Calculated properties

* α-Zr2N2S: r2SCAN meta-GGA effective hole mass m_h* along the direction of largest mass 0.57 mₑ, splitting between the top two valence bands at the VBM 1.02 eV, smallest splitting between the lowest and next conduction bands near the conduction band minimum 1.83 eV, minimum splitting between the top two valence bands near the VBM 0.91 eV